DFT results

## tetragonal InTiNbO6 (space group P42nm)
evGW0 from r2SCAN results
lowest direct quasiparticle bandgap at the evGW₀ level: 3.99 eV

## tetragonal Pd5InGe (space group P4/mmm)
PBEsol results
room-temperature resistivity: 7.8 uOhm cm

## orthorhombic Pb2InSe2Br (space group Imm2)
r²SCAN results
net spin moment: 0.00 μB per atom

## cubic ZrNiCuSn (space group F-43m)
PBE results
calculated density: 8.50 g/cm3
energy relative to competing phases: 154 meV/atom
atomization energy per atom: 4.78 eV per atom
electronic density of states at the Fermi level N(E_F): 0.39 per eV per atom